| Crystal | Symmetry | Case | Method | Remark | Result |
|---|---|---|---|---|---|
| gaseous SiMe2(OSiH3) | - | name: dimethyl(siloxo)silicon | G0W0@ωB97X-D3(BJ)//ωB97X-D3(BJ) | not checked against measurements | binding energy of occupied level 13 (counted from the highest, with levels of like energy grouped) 16.3 eV; binding energy of occupied level 14 (counted from the highest, with levels of like energy grouped) 19.0 eV; binding energy of occupied level 15 (counted from the highest, with levels of like energy grouped) 22.3 eV; binding energy of occupied level 16 (counted from the highest, with levels of like energy grouped) 22.9 eV; binding energy of occupied level 17 (counted from the highest, with levels of like energy grouped) 30.6 eV |
| hydroxylated α-Al2O3(0001), with 15.3 bridging OH per nm² | - | reaction O-WF5* + H2O → O-WF4(OH)* + HF (co-reactant's ligand exchange; following O-H* + WF6 → O-WF5* + HF; the grafted W is bonded to one O of the surface), 1.37 nm² cell | HSE06-D3(BJ)//r2SCAN+rVV10 | - | calculated gap of the thin slab with its surface states (before the step) 3.65 eV; highest occupied level of the slab (before the step, relative to vacuum) -7.75 eV; lowest unoccupied level of the slab (before the step, relative to vacuum) -4.09 eV; calculated gap of the thin slab with its surface states (at the transition state) 4.28 eV |
| amorphous In-Ga-Zn oxide (In:Ga:Zn = 1:4:1) | - | O atom (bonded to 2 In, 1 Ga and 1 Zn at 1.92 to 2.27 Å), defect-free, quenched sample 7 | HSE06 on r2SCAN geometries | such values missed their lab check; a learned potential made the glass | quadrupole coupling C_Q of ¹⁷O -3.81 MHz |
| amorphous ternary oxide containing gallium and zinc in a mole ratio of 1 to 1 | - | Zn atom (bonded to 4 O; 3.23 Å from the defect) at an O vacancy (charge +2; the missing O was bonded to 2 Ga and 1 Zn; nearest metals Ga at 2.0 Å, Ga at 2.1 Å, Zn at 2.1 Å, Ga at 2.2 Å and Ga at 3.2 Å) | r2SCAN meta-GGA | not checked against measurements; a learned potential made the glass; includes a lasting rearrangement of the glass; without the cell's charged background, about 0.2 eV higher per unit of positive charge; with the core hole its sign may differ | initial-state Zn 1s binding-energy shift (relative to its element's mean in the defect-free film) -0.12 eV; initial-state Zn 1s binding-energy shift (relative to the same atom without the defect) -0.15 eV |
| adsorbed Mn monomer on compressively strained Rh(111) (3%, biaxial) | - | - | transition-state theory on PBEsol | not checked against measurements; only a scale, as the barrier is under 3 kT | rate per path of hopping in the easiest direction (250 °C) 1.7e+11 s⁻¹; rate per path of hopping in the easiest direction (400 °C) 3e+11 s⁻¹ |
| zinc atom in place of scandium at the Σ5 [001](310) symmetric tilt grain boundary in L12 Al3Sc | - | Sc substitutional site, 2.4 Å off the boundary plane, 1 solute/1.06 nm² | r2SCAN meta-GGA | not checked against measurements | segregation energy from a substitutional site in bulk Al3Sc (negative if bound) -0.66 eV |
| 4H-SiC | P63mc | S on C's site next to a vacancy of Si, on the hexagonal site of C and the quasi-cubic site of Si, net spin 1 μB at charge -1 and 0 μB at charge -2 | DD-r2SCAN | such barriers missed their lab check, and real ones can be far lower | classical capture barrier from the configuration-coordinate curves (electron capture at charge -1) 0.24 eV; Marcus capture barrier (electron capture at charge -1) 0.26 eV; Marcus capture barrier (hole capture at charge -2) 2.41 eV |
| (110) surface of silicon with every outermost atom terminated by a single hydrogen atom | - | etch step (*Si)SiCl3 → *SiCl + SiCl2(g) (SiCl2 leaving; once the site has reacted with 2 HCl), 1.25 nm² slab model | HSE06-D3(BJ)//r2SCAN+rVV10 | its k-points omit Γ, so the gap may be too wide; other bonds change too | calculated gap of the thin slab with its surface states (at the transition state) 2.15 eV |
| HfO2/SiO2/Si(110) | - | O atom (bonded to 3 Hf at 2.01 to 2.04 Å; 2.2 Å from the defect's centre; 1.3 Å into the amorphous HfO2 from the SiO2/HfO2 interface nearest the channel's upper face) at an O vacancy (charge 0; 0.6 Å into the amorphous SiO2 from the SiO2/HfO2 interface nearest the channel's upper face) in a stack | PBEsol ΔSCF on HSE06 geometries | atoms' shifts narrowly missed their lab check; one small model of the interface; includes this model's interface dipole | core-level O 1s binding-energy shift (relative to the mean line inside the amorphous SiO2 on the channel's upper face without the defect) -1.29 eV; initial-state part of the O 1s shift (relative to the mean line inside the amorphous SiO2 on the channel's upper face without the defect) -0.19 eV; final-state (screening) part of the O 1s shift (relative to the mean line inside the amorphous SiO2 on the channel's upper face without the defect) -1.10 eV |
| a free-standing (101) film of 5 cation layers cut from tetragonal (P42/nmc) ZrO2 | - | indexed on a 3.6 × 3.6 × 5.2 Å cell, with 4 × (O replaced by NH) on each face per 45 Å² cell | one-shot HSE06 on r2SCAN+rVV10 orbitals and geometries | this method missed its lab check; sensitive to the arrangement of H; the k-mesh can miss a band edge | ionisation energy (from the bulk band edge, face with the higher vacuum level) 6.71 eV; ionisation energy (from the bulk band edge, face with the lower vacuum level) 6.64 eV |
| splitting of surface-bound NH3 into surface-bound NH2 and H on the iridium (211) surface already carrying 1.6 cyclopentadienyl ligands per square nanometer | - | lateral cell area: 1.82 nm² | harmonic transition-state theory on RPBE//rev-vdW-DF2 | - | log10 of the forward rate constant in s⁻¹ (200 °C) 4.0; log10 of the forward rate constant in s⁻¹ (300 °C) 5.5; log10 of the forward rate constant in s⁻¹ (400 °C) 6.6; log10 of the backward rate constant in s⁻¹ (300 °C, per site at unit coverages) 0.0 |
| Si vacancy near the SiO2/4H-SiC interface on the polar faces (model 4) | - | 1.3 Å from the SiO2/4H-SiC(000-1) interface (C face, interface 2), on the SiC side, site bonded to 4 C | HSE06 hybrid DFT | one site in one model; a metastable level; the defect moves or rebonds away from this site; includes a wider rearrangement of the stack; its rebonding leaves an atom further out short of a bond; this method missed its lab check; includes rebonding | vertical level above valence band of 4H-SiC (charge -1 to 0) 1.64 eV; relaxation energy after the vertical transition (charge -1 to 0) 0.73 eV; mass-weighted displacement ΔQ between the charge states (0/-1) 8.2 amu^½ Å |
| cubic Sc2O3 | Ia-3 | vacancy of O next to a vacancy of Sc, charge -3, on the Sc site with 6 O at 2.12 Å | r2SCAN meta-GGA | such values missed their lab check, which had only other elements | initial-state Sc 2p binding-energy shift from the perfect crystal (mean over 2 atoms 2.5 Å from the defect's centre) -1.23 eV; initial-state Sc 2p binding-energy shift from the perfect crystal (one atom 2.8 Å from the defect's centre) -0.83 eV; initial-state Sc 2p binding-energy shift from the perfect crystal (one atom 3.2 Å from the defect's centre) -0.94 eV; initial-state Sc 2p binding-energy shift from the perfect crystal (one atom 3.4 Å from the defect's centre) -0.96 eV; initial-state Sc 2p binding-energy shift from the perfect crystal (mean over 2 atoms 4.0 Å from the defect's centre) -0.96 eV |
| gaseous TeH(OtBu) | - | name: (tert-butoxo)hydridotellurium | CCSD(T)//ωB97X-D3(BJ) | not checked against measurements; the ion is at best metastable | adiabatic ionization energy 7.99 eV |
| interstitial Mg in amorphous Y2O3 | - | charge state 0, ground-state site in each structural model, averaged over models | r2SCAN meta-GGA | this method missed its lab check; a learned potential made the glass; charge or spin leaves the guest in some cells | distance from Mg to its nearest atom 1.96 Å |
| the reaction Ni(iPr-amd)2(g) + Al(CH3)3(g) → NiAl(s) + HiPr-amd(g) + CH3CHCH2(g) + 5/3 CH3CCH(g) + CH3CN(g) + HCN(g) + 25/6 H2(g) | - | HiPr-amd: N,N'-diisopropylacetamidine, iPr-amd: N,N'-diisopropylacetamidinate | ωB97M-V with measured sublimation enthalpies and rev-vdW-DF2's formation energy of the solid | this method missed its lab check | reaction enthalpy at 298 K 4.95 eV |